Compound & Case & Theory & Remark & Bader charge on Y at the site of attack [e] & q_Bader(leaving O) [e] \\
\hline
amorphous Y2O3 & reaction Y-O + H2 → Y-H + H-O of one molecule with one Y-O bond, at one 2.29 Å bond picked for a low transition state, with the attacked Y bonded to 6 O, and the leaving O to 3 Y at angles of 104° and 151° to the bond, before the molecule comes & r2SCAN+rVV10 & a learned potential made the glass & 2.21 & -1.44 \\